| crystal | symmetry | functional | mean atomic volume [Å³ per atom] |
|---|---|---|---|
| LaCr2SiGeC | P4mm | DFT-PBEsol | 14.4 |
| CdN6 | C2 | SOGGA | 14.4 |
| Zr2Pt2S3Se5 | Pm | r2SCAN+rVV10 | 22.5 |
| Ba3Ru2ZnO9 | P-3m1 | DFT (r2SCAN) | 13.0 |
| TlCl2Br | Cm | r2SCAN+D3(BJ) | 29.9 |
| K2LiBP2 | C2/m | MACE-MPA-0 (machine-learned potential) | 24.2 |
| Zn2Cd2SSeTe2 | P-4 | DFT-PBEsol | 26.8 |
| CaMg2Cu2 | P-1 | HSE12s | 22.2 |
| Ga4S4TeSe | Imm2 | PET-OMat-S (machine-learned potential) | 26.5 |
| Ba2AuCu | Amm2 | DFT-PBEsol | 31.4 |
| Fe2Co4Si3Ge | Pmm2 | MACE-MPA-0 (machine-learned potential) | 12.1 |
| HfZr2 | P6/mmm | SevenNet-0 (machine-learned potential) | 22.8 |
| ZnAlSbTe | R3m | DFT (r2SCAN) | 29.1 |
| ScAu2Al | Fm-3m | r2SCAN+D3(BJ) | 17.2 |
| Ba2Y2LiCuSe6 | Pm | PET-OMAD-S (machine-learned potential) | 26.5 |
| Hf4SnC2Se | P-6m2 | DFT-PBEsol | 16.2 |